With AM05, we obtain for the (11-20) surface of NiPtO3 (space group R-3) (5.1 Å film) (remark: not the ground state; doubtful: it includes the strain energy of another functional's geometry) a specific surface energy of 1.30 J/m². Calculations on the PbSnSTe (010) surface (space group No. 8) (6.4 Å thin film) with PBEsol yield a specific surface energy of 0.43 J/m². Calculations on the Sr2BiI (11-20) surface (space group No. 166) (9.7 Å thin film) with PET-MAD-S 1.6 (machine-learned potential) yield a specific surface energy of 0.55 J/m². Calculations on the Ti6Sn2O (111) surface (space group No. 225) (19.1 Å thin film) with r2SCAN yield a specific surface energy of 1.66 J/m². Calculations on the PtNi2Cu3 (010) surface (space group No. 8) (3.9 Å thin film) with PBEsol yield a specific surface energy of 2.24 J/m². Calculations on the ordered Hg0.75Zn0.25Se0.5Te0.5 (11-20) surface (space group No. 160) (4.4 Å thin film) with r2SCAN yield a specific surface energy of 0.11 J/m². Calculations on the Mg3Zn2Sn (110) surface (space group No. 123) (4.7 Å thin film) with r2SCAN yield a specific surface energy of 0.62 J/m². With r2SCAN, we obtain for the Rh4Ni (0001) surface (space group No. 166) (10.7 Å thin film) (remark: doubtful) a specific surface energy of 2.32 J/m².